First-principles data

crystal & symmetry & system & functional & remark & result \\
\hline
La3NTeSe & P21/m & (010) surface, 4.2 Å film & r2SCAN meta-GGA & - & mean nearest-neighbor separation 2.614 Å; vertical distance between the film's topmost and bottommost nuclei 3.694 Å; closest atom–atom distance 2.153 Å \\
BaFe2Si2 & I4/mmm & (100) surface, 8.1 Å film & r2SCAN meta-GGA & doubtful: the cells may be in different spin or electronic states, so their differences needn't come from the stated change & mean nearest-neighbor separation 2.456 Å; closest atom–atom distance 2.238 Å \\
La₃Pd intermetallic & Pnma & (100) surface, 10.8-Å-thick slab & r2SCAN meta-GGA & - & mean nearest-neighbor separation 2.922 Å; vertical distance between the film's topmost and bottommost nuclei 10.05 Å; closest atom–atom distance 2.786 Å \\
CuIn & P6/mmm & (10-10) surface, 10.7 Å film & r2SCAN meta-GGA & - & mean nearest-neighbor separation 2.609 Å; vertical distance between the film's topmost and bottommost nuclei 9.499 Å; closest atom–atom distance 2.558 Å \\
In₂Al₃P₄Sb & R3m & (112̄0) surface, 6.1-Å-thick slab & HSE06 hybrid DFT & - & mean nearest-neighbor separation 2.425 Å; vertical distance between the film's topmost and bottommost nuclei 4.931 Å; closest atom–atom distance 2.313 Å \\
lanthanum yttrium copper silicide (LaYCu₂Si₂) & - & (112̄0)-oriented film, ≈8-Å-thick layer with the outermost Cu substituted by Ni, indices in the ordered crystal's lattice basis & DFT (PBEsol) & - & mean nearest-neighbor separation 2.503 Å; height difference Δz between the highest and lowest atoms 6.163 Å; d_NN between a substituted site and the rest of the film 2.290 Å \\
silver thallium telluride (AgTl₃Te₂) & P2₁/c & (010) surface, 11.1-Å-thick slab & DFT (PBEsol) & - & mean nearest-neighbor separation 2.973 Å; vertical distance between the film's topmost and bottommost nuclei 11.18 Å; closest atom–atom distance 2.705 Å \\
Ti₄RhAg intermetallic & P4/mmm & (110) surface, 8.5-Å-thick slab & r2SCAN meta-GGA & - & mean nearest-neighbor separation 2.660 Å; vertical distance between the film's topmost and bottommost nuclei 6.401 Å; closest atom–atom distance 2.569 Å \\
TiOCl & Pmmn & 2D sheet, 2 monolayers & r2SCAN+D3(BJ) & - & mean nearest-neighbor separation 2.139 Å; height difference Δz between the highest and lowest atoms 12.45 Å; average interlayer distance d 7.503 Å \\
InAl₂P₂As & Cm & (010) surface, 10.0-Å-thick slab & HSE06 hybrid DFT & - & mean nearest-neighbor separation 2.391 Å; vertical distance between the film's topmost and bottommost nuclei 8.519 Å; closest atom–atom distance 2.313 Å \\
TaPd₂Cu intermetallic & P4/mmm & (110) surface, 10.0-Å-thick slab & r2SCAN meta-GGA & - & mean nearest-neighbor separation 2.636 Å; vertical distance between the film's topmost and bottommost nuclei 8.056 Å; closest atom–atom distance 2.580 Å \\
beryllium mercury zinc telluride (Be₂HgZnTe₄) & P3m1 & (112̄0) surface, 8.3-Å-thick slab & HSE06 hybrid DFT & - & mean nearest-neighbor separation 2.497 Å; vertical distance between the film's topmost and bottommost nuclei 7.581 Å; closest atom–atom distance 2.346 Å \\
RuRh₂Co intermetallic & R3̄m & (112̄0) surface, 6.6-Å-thick slab & DFT (PBEsol) & - & mean nearest-neighbor separation 2.486 Å; vertical distance between the film's topmost and bottommost nuclei 5.110 Å; closest atom–atom distance 2.338 Å \\
cesium potassium indium chloride (Cs₂KInCl₆) & Fm3̄m & (110) surface, 11.5-Å-thick slab & HSE06 hybrid DFT & - & mean nearest-neighbor separation 2.797 Å; vertical distance between the film's topmost and bottommost nuclei 11.05 Å; closest atom–atom distance 2.448 Å \\
Hf₃Pd₂NiGaAl₂ & Amm2 & (010) surface, 12.2-Å-thick slab & r2SCAN meta-GGA & - & mean nearest-neighbor separation 2.598 Å; vertical distance between the film's topmost and bottommost nuclei 10.55 Å; closest atom–atom distance 2.451 Å \\
zirconium tantalum silicide (Zr₂TaSi₂) & P4/mbm & (100) surface, 13.7-Å-thick slab & r2SCAN meta-GGA & - & mean nearest-neighbor separation 2.592 Å; vertical distance between the film's topmost and bottommost nuclei 12.44 Å; closest atom–atom distance 2.437 Å \\
Pb4SnS4Se & Cm & (010) surface, 6.3 Å film & HSE06 hybrid DFT & - & mean nearest-neighbor separation 2.625 Å; vertical distance between the film's topmost and bottommost nuclei 4.285 Å; closest atom–atom distance 2.491 Å \\
Ta5Mo4 & I4/mmm & (100) surface, 4.8 Å film & r2SCAN meta-GGA & - & mean nearest-neighbor separation 2.637 Å; vertical distance between the film's topmost and bottommost nuclei 2.982 Å; closest atom–atom distance 2.606 Å \\
Y₂PtIn intermetallic & P4/mmm & (110) surface, 7.5-Å-thick slab & r2SCAN meta-GGA & - & mean nearest-neighbor separation 3.017 Å; vertical distance between the film's topmost and bottommost nuclei 5.040 Å; closest atom–atom distance 2.791 Å \\
Ti₂Co intermetallic & - & (001)-oriented film, ~10 Å slab cut parallel to {100} of the cubic parent structure, with Nb occupying the outermost Ti sites & DFT (PBEsol) & - & mean nearest-neighbor separation 2.573 Å; height difference Δz between the highest and lowest atoms 7.857 Å; d_NN between a substituted site and the rest of the film 2.603 Å \\
Ag3BrI2 & Imm2 & (010) surface, 13.5 Å film & r2SCAN meta-GGA & - & mean nearest-neighbor separation 2.738 Å; vertical distance between the film's topmost and bottommost nuclei 11.60 Å; closest atom–atom distance 2.673 Å \\
lead tin selenide (PbSnSe₂) & R3̄m & (112̄0) surface, 10.6-Å-thick slab & r2SCAN meta-GGA & - & mean nearest-neighbor separation 2.846 Å; vertical distance between the film's topmost and bottommost nuclei 8.664 Å; closest atom–atom distance 2.712 Å \\
rubidium potassium silver antimonide (Rb₃K₂AgSb₂) & R3̄m & (112̄0) surface, 9.1-Å-thick slab & r2SCAN meta-GGA & - & mean nearest-neighbor separation 3.200 Å; vertical distance between the film's topmost and bottommost nuclei 6.690 Å; closest atom–atom distance 2.668 Å \\
PtAu₃ intermetallic & R3̄m & (112̄0) surface, 4.3-Å-thick slab & r2SCAN meta-GGA & - & mean nearest-neighbor separation 2.765 Å; vertical distance between the film's topmost and bottommost nuclei 2.820 Å; closest atom–atom distance 2.510 Å \\
GaBi₂ intermetallic & I4/mmm & (100) surface, 9.3-Å-thick slab & r2SCAN meta-GGA & - & mean nearest-neighbor separation 3.003 Å; vertical distance between the film's topmost and bottommost nuclei 7.293 Å; closest atom–atom distance 2.966 Å \\
Cs2CaCdI6 & P-3m1 & (10-10) surface, 21.4 Å film & HSE06 hybrid DFT & - & mean nearest-neighbor separation 3.236 Å; vertical distance between the film's topmost and bottommost nuclei 19.56 Å; closest atom–atom distance 2.953 Å \\
ZrPt2Se5Te & Cm & sheet, 1 layer & HSE06+D3 & - & mean nearest-neighbor separation 2.532 Å; height difference Δz between the highest and lowest atoms 3.177 Å; unit-cell parameter a 6.346 Å; lattice parameter b 11.01 Å \\
InAl₃PAs₃ & P3m1 & (112̄0) surface, 8.1-Å-thick slab & HSE06 hybrid DFT & - & mean nearest-neighbor separation 2.422 Å; vertical distance between the film's topmost and bottommost nuclei 7.036 Å; closest atom–atom distance 2.314 Å \\
Co₂Pt intermetallic & I4₁/amd & (001) surface, 11.0-Å-thick slab & DFT (PBEsol) & - & mean nearest-neighbor separation 2.488 Å; vertical distance between the film's topmost and bottommost nuclei 9.040 Å; closest atom–atom distance 2.422 Å \\
NbPdZn₂ intermetallic & P4/mmm & (110) surface, 4.1-Å-thick slab & r2SCAN meta-GGA & - & mean nearest-neighbor separation 2.616 Å; vertical distance between the film's topmost and bottommost nuclei 2.107 Å; closest atom–atom distance 2.578 Å \\
Sr₂RhZn intermetallic & R3m & (112̄0) surface, 4.3-Å-thick slab & r2SCAN meta-GGA & - & mean nearest-neighbor separation 2.666 Å; vertical distance between the film's topmost and bottommost nuclei 3.107 Å; closest atom–atom distance 2.436 Å \\
Mn₂Co intermetallic & I4₁/amd & (001) surface, 15.6-Å-thick slab & DFT (PBEsol) & not the ground state; doubtful & mean nearest-neighbor separation 2.429 Å; vertical distance between the film's topmost and bottommost nuclei 14.34 Å; closest atom–atom distance 2.401 Å \\